When a magnesium-on-tin antisite defect in Mg2SnSiAs4 (I-4) is calculated with r2SCAN+rVV10 with HSE06 band edges (remark: further charges may be stable), the trap level Et − Ev (-2/-1) is 0.76 eV and the trap depth Ec − Et (-2/-1) is 1.13 eV. We ran PBE0 on hafnium-site strontium in ferroelectric orthorhombic HfO2 (remark: the host may rearrange around Sr_Hf(+2); the host may rearrange around Sr_Hf(+1)) and found that its trap level Et − Ev (+1/+2) is 0.94 eV.